- Zn6SSe2Te3 in Aem2: MS1 (remark: doubtful: it includes the strain energy of another functional's geometry) relative energy vs. Pmm2 ordering -0.484 meV atom⁻¹
- CaSnCd2O4 in P1: DFT (LDA) (remark: doubtful: it includes the strain energy of another functional's geometry) relative energy vs. Pmm2 ordering -13.41 meV atom⁻¹
- ScCoBC in Pm, Pm order with 100% unlike pairs: AM05 (remark: doubtful: it includes the strain energy of another functional's geometry) relative energy vs. Pmm2 ordering -39.13 meV atom⁻¹
- Hf2CN in I41/amd: revTPSS (remark: doubtful: it includes the strain energy of another functional's geometry) relative energy vs. Pmm2 ordering -9.013 meV atom⁻¹
- MgZnHg2SeTe3 in Amm2: vdW-DF2 (remark: doubtful: it includes the strain energy of another functional's geometry) relative energy vs. Pmm2 ordering 4.744 meV atom⁻¹
- InAl3As4 in Pc: DFT (LDA) (remark: doubtful: it includes the strain energy of another functional's geometry) relative energy vs. Pmm2 ordering 0.712 meV atom⁻¹
- AlGaS2Te in Imm2: PET-MAD-S 1.6 (machine-learned potential) relative energy vs. Pmm2 ordering -1.261 meV atom⁻¹
- In4AsSb3 in Pc: DFT-HSE06 (remark: doubtful: it includes the strain energy of another functional's geometry) relative energy vs. Pmm2 ordering -0.315 meV atom⁻¹
- Hg2Ge2SeS in Fmm2: DFT-r2SCAN (remark: doubtful: it includes the strain energy of another functional's geometry) relative energy vs. Pmm2 ordering -3.542 meV atom⁻¹